Simulation summary

optB88-vdW run on C1 N1 Nb1 Zr1 (P4/mmm), neutral vacant C site, +3.6% biaxial strain in the (001) plane of the ordered structure, 32-atom supercell, referenced to the pure elements (remark: doubtful: it includes the strain energy of another functional's geometry) finished: formation energy = 0.29 eV
PBE+D3(BJ) run on rock-salt InP (Fm-3m), neutral In vacancy, 32-atom cell, In-rich (remark: doubtful: it includes the strain energy of another functional's geometry) finished: formation energy = 2.26 eV
MACE-MPA-0 (machine-learned potential) run on Al1 Fe3 H1 (Pm-3m), neutral Al on the Fe site, relative to the pure elements, supercell of 40 atoms finished: formation energy = 0.26 eV
PBE+D3(BJ) run on CsCl-type CsI (Pm-3m), neutral Cs self-interstitial, 32-atom supercell, Cs-rich conditions (remark: doubtful: it includes the strain energy of another functional's geometry) finished: formation energy = 2.07 eV
DFT (r2SCAN) run on Cd1 Mo1 O6 Si1 (P312), neutral Mo self-interstitial, relative to the pure elements, supercell of 27 atoms (remark: doubtful: it includes the strain energy of another functional's geometry) finished: formation energy = 1.51 eV
rev-vdW-DF2 run on Hf3 N5 Zr2 (C2/m), neutral vacant Zr site, relative to the pure elements, supercell of 30 atoms (remark: doubtful: it includes the strain energy of another functional's geometry) finished: formation energy = 2.79 eV
SevenNet-0 (machine-learned potential) run on Hf1 Pt1 S1 Se3 (Pm), neutral S on the Pt site, relative to the pure elements, supercell of 24 atoms (remark: doubtful: it includes the strain energy of another functional's geometry) finished: formation energy = 2.28 eV
DFT-PBE run on alpha-PbO2, neutral H interstitial, 24-atom supercell, Pb-rich conditions (remark: doubtful: it includes the strain energy of another functional's geometry) finished: formation energy = -1.24 eV
DFT-PBEsol run on Sn2Si3C4Ge (Cm), neutral Ge-on-C antisite (site 3 of 4), 30-atom cell, from the pure elements finished: formation energy = 0.02 eV
DFT-PBEsol run on O2 Si1 (P213), neutral vacant Si site (site 1 of 2), 24-atom supercell, Si-rich conditions (remark: doubtful: it includes the strain energy of another functional's geometry) finished: formation energy = 16.43 eV
DFT-PBEsol run on Si3 Sn1 (R3m), neutral Cu interstitial, 28-atom supercell, Si-rich conditions finished: formation energy = 1.14 eV
DFT-PBEsol run on C3 Hf1 Nb1 Ta1 (Imm2), neutral Hf on the Ta site, relative to the pure elements, supercell of 30 atoms finished: formation energy = -0.72 eV
DFT (LDA) run on S8 Sn1 Ti1 Zr2 (C2/m), neutral vacant S site (next to 1 Sn and 2 Zr), relative to the pure elements, supercell of 24 atoms (remark: doubtful: it includes the strain energy of another functional's geometry) finished: formation energy = 1.57 eV
MACE-MPA-0 (machine-learned potential) run on Mo3 Nb1 S7 Se1 (P3m1), neutral S on the Mo site (site 1 of 3), relative to the pure elements, supercell of 36 atoms (remark: doubtful: it includes the strain energy of another functional's geometry) finished: formation energy = 6.02 eV
rev-vdW-DF2 run on Pt1 Se1 Te1 (P3m1), neutral Se on the Pt site, relative to the pure elements, supercell of 27 atoms finished: formation energy = 1.38 eV
DFT (r2SCAN) run on W3Ge2Si4 (Fmm2), neutral Ge-on-Si antisite (next to 5 Si and 5 W), 27-atom cell, from the pure elements (remark: doubtful: it includes the strain energy of another functional's geometry) finished: formation energy = 0.72 eV
DFT-PBE run on Ge3Si3N8 (R3), neutral Ge vacancy, 28-atom cell, from the pure elements (remark: doubtful: it includes the strain energy of another functional's geometry) finished: formation energy = 7.15 eV
DFT-PBE run on Al3BAs4 (R3m), neutral As-on-B antisite, 32-atom cell, from the pure elements (remark: doubtful: it includes the strain energy of another functional's geometry) finished: formation energy = -0.32 eV
PET-OMat-S (machine-learned potential) run on Mo2 S4 Se2 W1 (P3m1), neutral Mo on the Se site (next to 3 Mo), relative to the pure elements, supercell of 36 atoms (remark: doubtful: it includes the strain energy of another functional's geometry) finished: formation energy = 4.37 eV
PW91 run on Cd3 Hg3 Se5 Te1 (P3m1), neutral vacant Se site (site 5 of 5), relative to the pure elements, supercell of 36 atoms (remark: doubtful: it includes the strain energy of another functional's geometry) finished: formation energy = 1.67 eV
DFT (LDA) run on stannite Cu2HgGeS4, neutral Ge on the Hg site, +1.5% biaxial (001) strain, 32-atom supercell, elemental reference states (remark: doubtful: it includes the strain energy of another functional's geometry) finished: formation energy = 0.72 eV
revPBE+D3(BJ) run on As2 Ga7 P4 Sb1 (P1), neutral vacant Ga site (next to 1 As, 1 P and 2 Sb), relative to the pure elements, supercell of 28 atoms (remark: doubtful: it includes the strain energy of another functional's geometry) finished: formation energy = 2.27 eV
PET-OMat-S (machine-learned potential) run on Ni1 Si2 (Fm-3m), neutral vacant Ni site, 24-atom supercell, Si-rich conditions finished: formation energy = 1.31 eV
DFT-PBEsol run on Se1 Te1 Zn2 (P3m1), neutral vacant Zn site (next to 3 Se and 1 Te), relative to the pure elements, supercell of 36 atoms (remark: doubtful) finished: formation energy = 2.18 eV
DFT (LDA) run on NiAl (R-3m), neutral Al vacancy, under +1.6% of biaxial strain in the (0001) plane ({111} on the underlying cubic axes), 32-atom cell, Al-rich (remark: doubtful: it includes the strain energy of another functional's geometry) finished: formation energy = 2.50 eV
DFT-PBEsol run on Ir1 Li2 O6 Re1 (R-3), neutral vacant Re site, relative to the pure elements, supercell of 40 atoms (remark: doubtful: it includes the strain energy of another functional's geometry) finished: formation energy = 7.32 eV
DFT-PBE run on MgMn3F8 (Immm), neutral F vacancy (site 3 of 3), 24-atom cell, from the pure elements (remark: doubtful) finished: formation energy = 5.82 eV
PET-OMat-S (machine-learned potential) run on Cu2 Ru4 Ta3 Ti3 (P-3m1), neutral vacant Ti site (8-fold site), relative to the pure elements, supercell of 36 atoms finished: formation energy = 2.29 eV
DFT-PBEsol run on O5 Ta2 (Cmmm), neutral H interstitial, 28-atom supercell, O-rich conditions (remark: doubtful: it includes the strain energy of another functional's geometry) finished: formation energy = 0.19 eV
MACE-MPA-0+D3(BJ) (machine-learned potential) run on Al5 As4 P1 (R3m), neutral P self-interstitial, relative to the pure elements, supercell of 30 atoms finished: formation energy = 2.33 eV
PET-OMAD-S (machine-learned potential) run on Nb1 Se2 Te2 W1 (P-6m2), neutral Cu interstitial, relative to the pure elements, supercell of 24 atoms (remark: doubtful: it includes the strain energy of another functional's geometry) finished: formation energy = 0.22 eV
MACE-MPA-0 (machine-learned potential) run on Zr2CS MAX phase, neutral vacant Zr site, relative to the pure elements, supercell of 32 atoms finished: formation energy = 3.87 eV